Calculated properties

- Ga3Al4N7 (gallium aluminum nitride) (Cm, #8), Si_Ga center (site 3 of 3), 1 of 6 replaced: DFT-HSE06 substitution energy 0.67 eV